Computed values

hybrid DFT (HSE06) run on CaYO(BO3) [No. 62] finished: calculated minimum direct energy gap = 6.06 eV, calculated band gap with SOC = 6.06 eV
DFT (r2SCAN) run on NaTlPdF6 [No. 102] finished: energy above the convex hull = 19 meV per atom, cohesive energy per atom = 3.43 eV per atom, density ρ = 5.61 g cm⁻³, formation energy E_f calculated with spin–orbit coupling (SOC) = -2.022 eV per atom